First-principles data

formula  space group  system  method  remark  result
diffusion of self-interstitial Ru in the plane of the Σ3 (111)/[1-10] symmetric tilt GB in RuAl (CsCl prototype)  -  -  r2SCAN  not checked against measurements  activation energy for migration along [1-10] 2.02 eV; activation energy for migration along [11-2] 2.02 eV; minimum migration barrier over directions, relative to the bulk value 1.94 eV; migration barrier in the easiest direction minus the bulk's, plus the segregation energy -1.98 eV
the first intermediate in the aqueous cleavage of the Si-O bond of SiF3-OSi(OH)2F (a cluster model of SiO2) by HF  -  3 further explicit waters, etchant at 1 mol/L, associative path; at this point: adduct  ωB97M-V/SMD//B3LYP-D4  -  bond order (Wiberg) of the Si–O linkage to the departing fragment 0.66; IAO-derived charge of the silicon center 2.06 e; intrinsic atomic orbital (IAO) charge of the departing oxygen -1.03 e
a-In–Ga–Zn–O with cation ratio In:Ga:Zn = 5:1:6  -  30 In atoms, defect-free, quenched sample 2  LAK on r2SCAN geometries  such values missed their lab check, which had only other elements; a learned potential made the glass  average absolute nuclear quadrupole coupling constant C_Q of ¹¹⁵In across all sites 184 MHz; average absolute ¹¹⁵In NQCC (C_Q) across the 14 sites bonded to 5 O atoms 212 MHz; average absolute ¹¹⁵In NQCC (C_Q) across the 13 sites bonded to 6 O atoms 157 MHz
CHCCC adsorbed on Ru(0001)  -  -  RPBE//rev-vdW-DF2  the same calculation in rev-vdW-DF2 missed its lab check  formation energy with CH4(g) and H2(g) as reference states 6.36 eV
polar orthorhombic (Pca21) HfO2 with Nd on 6.25% of the cation sites and compensating vacancies on 1.56% of the O sites  -  stress-free, one quasi-random Hf30Nd2O63 cell  LDA  not checked against measurements  BH 223 GPa; shear modulus (Voigt–Reuss–Hill average) 108 GPa
gaseous CH2OH⁺  -  singlet, cation of: hydroxymethyl radical  ωB97X-D3(BJ)  -  Hirshfeld fragment charge q(CH2) 0.67 e; Hirshfeld fragment charge q(OH) 0.33 e
gaseous Hf(NMe2)4(OH2)  -  -  PBE0-D3(BJ)  a species has a lower, rearranged form  μ 1.51 D; E_HOMO -5.58 eV; calculated H-L gap 5.15 eV; ZPE 918.5 kJ/mol; S°_298 672 J/(mol K); strongest infrared absorption peak, harmonic wavenumber 2959 cm^-1
dissociation of adsorbed N2H4 into adsorbed NH2NH and H on O-precovered Mo(110) (10.7 O atoms per nm²)  -  1.12 nm² cell  harmonic transition-state theory on r2SCAN+rVV10//rev-vdW-DF2  the same calculation in rev-vdW-DF2 missed its lab check on clean surfaces' barriers; the layer rearranges into a lower form than its reference; the layer has a lower arrangement that the search missed; the barrier may be too high, as the path starts above the reactants' lowest state  log10 of the site-normalized backward rate constant in s⁻¹ at unit coverages, 300 °C -3.5
loss of H⁺ and H2O from [Zn(NH3)2(H2O)4]²⁺ to give [Zn(NH3)2(OH)(H2O)2]⁺ in aqueous solution  -  -  r2SCAN-D4/SMD//B3LYP-D4 with no outer waters and a literature proton hydration energy  the same calculation in ωB97M-V/SMD missed its lab check; the method's mean absolute error on like measurements is 4.0 log units  acid ionization constant (pK_a) at 25 °C 7.2
process e⁻ + InH2(NH3) → InH2⁻ + NH3 (DEA, gas phase)  -  -  B2GP-PLYP-D3(BJ)//ωB97X-D3(BJ)  not checked against measurements  thermochemical threshold at 0 K -0.74 eV
the gas-phase dissociative electron attachment e⁻ + SnCl3(NMe2) → SnCl2(NMe2) + Cl⁻  -  -  r2SCAN-D4//ωB97X-D3(BJ)  not checked against measurements  thermochemical threshold at 0 K -0.48 eV
gaseous N,N'-dimethylacetamidine (HMe-amd)  -  C atom (bonded to 3 H and C), isolated molecule  r2SCAN ΔSCF on r2SCAN+rVV10 geometries  -  C 1s ionization potential (IP, relative to vacuum, aligned to one experimental line) 290.91 eV; C 1s binding energy shift relative to C bonded to 4 H in gas-phase CH4 0.07 eV; C 1s BE shift, initial-state part (reference: C bonded to 4 H in gas-phase CH4) 0.70 eV; electronic relaxation part of the carbon 1s XPS shift, referenced to C attached to 4 H in CH4 vapour -0.63 eV
diamond(100)(2×1) + 2.0 F/nm², adsorbed on the bare symmetric-dimer surface  -  reaction F(g) → F(surface), 1.01 nm² cell  rev-vdW-DF2//r2SCAN+rVV10  r2SCAN+rVV10 missed its lab check on metals; r2SCAN+rVV10's magnetism here may be an artefact  coverage-averaged reaction energy, 0 → this coverage -4.95 eV
sinoite (Si2N2O)  -  hydrogen–nitrogen complex (H_i–N_O), charge -1, spin 1/2, about Cs symmetry, nucleus: Si with 1 O at 1.63 Å and 3 N at 1.71 to 1.73 Å, 3.02 Å from the atom with the most spin, mean of 2 alike  r2SCAN on HSE06 geometries  this charge is never the stable one  atomic spin population (Voronoi partitioning) 0.016 electrons
ZB GaN containing 16.7% zinc and 16.7% titanium (cation basis)  -  stress-free, one quasi-random Ga32Zn8Ti8N48 cell  LDA  not checked against measurements  unit-cell edge length a 4.481 Å
cubic Y2O3  Ia-3  oxygen divacancy (v_O–v_O), charge +1, spin 1/2, about C2 symmetry, nucleus: Y with 5 O at 2.22 to 2.32 Å, 4.19 Å from the atom with the most spin, mean of 2 alike  DD-PBE0 on HSE06 geometries  hardly checked against measurements for such a metal; the orbital term is left out, and may be large; the isotropic part lacks core polarization  A_iso(⁸⁹Y) -38.0 MHz; anisotropic ⁸⁹Y hyperfine parameter b (A∥ = a + 2b) -2.30 MHz